When the (100) facet of Au3AgPt2 in No. 38 (slab: large) is calculated with BEEF-vdW, on RPBE's structures, the adsorption energy of OH by BEEF-vdW is 0.71 eV, the adsorption energy of OOH by BEEF-vdW is 3.66 eV and the adsorption energy of OH less that of OOH by BEEF-vdW is -2.95 eV.
We ran BEEF-vdW, on RPBE's structures on the (0001) facet of Pt9Te7 in No. 160 (slab: large) and found that its adsorption energy of OH by BEEF-vdW is 0.63 eV, its adsorption energy of OOH by BEEF-vdW is 3.55 eV and its adsorption energy of OH less that of OOH by BEEF-vdW is -2.93 eV.